First-principles data

RPBE//r2SCAN+rVV10 run on otherwise hydrogen-covered silicon (001)-(2×1) surface with SB steps in the rebonded configuration, reaction SiHCl(g) → SiHCl* (addition to dangling bonds; the Si atom bridges the two sites) at two neighbouring rebonded atoms at a step's foot (bare Si and bare Si), periodic surface cell, 4.73 nm² (remark: not checked against measurements; its electronic state is in doubt; one of the step's bonds has already formed) finished: reactant adsorption energy (negative if bound) = -1.64 eV